Simulation summary

DFT (LDA) predicts that HfSn3O8 [C2/m] has a Sn–neighbour distance averaged over the 6 closest atoms of 2.059 angstrom.
DFT-r2SCAN gives HfSnW2O10 [Pm] a Sn–neighbour distance averaged over the 6 closest atoms of 2.084 angstrom and a Hf–neighbour distance averaged over the 6 closest atoms of 2.073 angstrom.
DFT-PBE predicts that SnGeO4 [P21/c] has a Sn–neighbour distance averaged over the 6 closest atoms of 2.120 angstrom.
DFT-PBEsol gives VSn2MoO8 [Imm2] a Sn–neighbour distance averaged over the 6 closest atoms of 2.068 angstrom.